Task: estimate the r2SCAN meta-GGA result for Sc6C3S in No. 11.
Answer: formation energy per atom -0.90 eV per atom

Task: estimate the r²SCAN+rVV10 result for the barium silver nitride Ba5Ag2N2 in No. 12.
Answer: formation energy per atom -0.43 eV per atom

Task: estimate the r2SCAN meta-GGA result for La9Rh4Ir2 in P-3c1.
Answer: formation energy per atom -0.70 eV per atom

Task: estimate the r2SCAN meta-GGA result for BaLaCuTiO6 in No. 51.
Answer: formation energy per atom -2.81 eV per atom